crystal & system & method & remark & Bader atomic charge of the W atom taking part in the reaction, at the transition state [e] & Bader atomic charge of the C atom taking part in the reaction, at the transition state [e] & Bader atomic charge of the H atom taking part in the reaction, at the transition state [e] \\
\hline
bare WC(0001), ending in W & reaction Hf(NMe2)4 → C8H23HfN4* + H* (by C-H scission; Hf(NMe2)4 = tetrakis(dimethylamido)hafnium) at a full inhibitor layer of aniline (bound by aniline → C6H6N* + ½ H2; 3.4 per nm²), less one molecule per cell,, 0.88 nm² cell & r²SCAN+rVV10 & the layer has a lower form & 1.00 & 0.17 & -0.22 \\